Computed values

We ran PET-OMat-S (machine-learned potential) on Y3NiIn5 [P-62m] and found that its bulk modulus B_0 is 64 GPa. When Al3InO6 [C2/m] is calculated with PBEsol, the bulk modulus B_0 is 176 GPa. When CaBi2S4 [R-3m] is calculated with rVV10, the bulk modulus B_0 is 41 GPa. When V5Ru2Fe [I4/mmm] is calculated with PBEsol, the bulk modulus B_0 is 256 GPa.